At the r²SCAN+U level, VSbO$_3$ (No. 62) shows a calculated min. direct gap of 0.52 eV.